Calculated properties

AuNiF4 (Cmmm) was studied in DFT-r2SCAN, where its net magnetic moment μ equals 0.17 μB per atom.
A two-dimensional crystal of SnGeRhVTe6 (+1.2% biaxial strain in its plane) was studied in DFT-HSE06, where its net magnetic moment μ equals 0.20 μB per atom.